DFT results

When a film, in (110) orientation, of SrTiF₆ (film thickness ~9 Å, plane indexed on the ordered lattice, Br replacing the outermost F atoms) is calculated with PBEsol, the mean distance to the nearest neighbour is 2.036 Å, the height between the outermost atoms is 9.809 Å and the distance from a replaced site to the nearest atom of the rest of the film is 2.421 Å.
When the (100) surface of YAgS2 (space group C2) (10.0 Å film) is calculated with r²SCAN, the mean distance to the nearest neighbour is 2.529 Å, the distance between the film's outermost nuclei is 9.496 Å and the shortest distance between two atoms is 2.418 Å.
We ran r²SCAN on a (001)-oriented Pd₅Au₂Zn₂ surface (space group C2/m) (11.3 Å thick layer) and found that its mean distance to the nearest neighbour is 2.645 Å, its distance between the film's outermost nuclei is 9.431 Å and its shortest distance between two atoms is 2.591 Å.
When a film, in (100) orientation, of Fe₂CoPdNi₂ (film thickness ~11 Å, plane indexed on the ordered lattice, Au replacing the outermost Ni atoms) is calculated with PBEsol, the mean distance to the nearest neighbour is 2.428 Å, the height between the outermost atoms is 10.53 Å and the distance from a replaced site to the nearest atom of the rest of the film is 2.609 Å.
We ran r²SCAN on a (100)-oriented Mo₅Ag surface (space group P2/m) (8.0 Å thick layer) and found that its mean distance to the nearest neighbour is 2.532 Å, its distance between the film's outermost nuclei is 6.640 Å and its shortest distance between two atoms is 2.372 Å.
We ran PBEsol on a (110)-oriented MnFe₂Pt₂Ni surface (space group P4/mmm) (3.8 Å thick layer) (remark: not the ground state) and found that its mean distance to the nearest neighbour is 2.464 Å, its distance between the film's outermost nuclei is 2.233 Å and its shortest distance between two atoms is 2.334 Å.
We ran HSE06 on a (010)-oriented CsNa₂F₃ surface (space group Immm) (9.1 Å thick layer) and found that its mean distance to the nearest neighbour is 2.357 Å, its distance between the film's outermost nuclei is 6.907 Å and its shortest distance between two atoms is 2.185 Å.
When a (0001)-oriented ScIr₂Ga₄ surface (space group R3̄m) (6.9 Å thick layer) is calculated with r²SCAN, the mean distance to the nearest neighbour is 2.607 Å, the distance between the film's outermost nuclei is 5.514 Å and the shortest distance between two atoms is 2.515 Å.
We ran HSE06 on a (010)-oriented Ga₅NPAs₃ surface (space group Cm) (3.8 Å thick layer) and found that its mean distance to the nearest neighbour is 2.159 Å, its distance between the film's outermost nuclei is 3.082 Å and its shortest distance between two atoms is 1.849 Å.
We ran PBEsol on a (10-10) film of La3In2Ge (about 9 Å thick (on the ordered crystal's own axes), with Mg for the outermost In) and found that its mean distance to the nearest neighbour is 3.130 Å, its height between the outermost atoms is 8.004 Å and its distance from a replaced site to the nearest atom of the rest of the film is 3.250 Å.
When the (10-10) surface of TiNiGa (space group P-62m) (5.8 Å film) is calculated with r²SCAN, the mean distance to the nearest neighbour is 2.463 Å, the distance between the film's outermost nuclei is 4.307 Å and the shortest distance between two atoms is 2.397 Å.
We ran r²SCAN on a (100)-oriented ordered In₀.₆Al₀.₄P₀.₈As₀.₂ surface (space group C2) (18.2 Å thick layer) and found that its mean distance to the nearest neighbour is 2.420 Å, its distance between the film's outermost nuclei is 17.33 Å and its shortest distance between two atoms is 2.227 Å.
We ran r²SCAN on a (001)-oriented BaPd₄B surface (space group Pnma) (6.0 Å thick layer) and found that its mean distance to the nearest neighbour is 2.283 Å, its distance between the film's outermost nuclei is 5.316 Å and its shortest distance between two atoms is 2.046 Å.
We ran HSE06 on the (010) surface of CdZnS2 (space group Pmc21) (20.6 Å film) and found that its mean distance to the nearest neighbour is 2.391 Å, its distance between the film's outermost nuclei is 18.70 Å and its shortest distance between two atoms is 2.347 Å.
We ran r²SCAN on a (101̄1)-oriented Nb₄VSn₂ surface (space group R3̄m) (8.0 Å thick layer) and found that its mean distance to the nearest neighbour is 2.724 Å, its distance between the film's outermost nuclei is 6.945 Å and its shortest distance between two atoms is 2.615 Å.
When a (101̄0)-oriented Ca₂PdAl₃ surface (space group P6₃/mmc) (4.8 Å thick layer) is calculated with r²SCAN, the mean distance to the nearest neighbour is 2.847 Å, the distance between the film's outermost nuclei is 3.655 Å and the shortest distance between two atoms is 2.649 Å.